Calculated properties

With PBE, we obtain for fluorite-type barium dibromide in Fm-3m (remark: without LO-TO splitting) a top optical phonon of 98 cm⁻¹.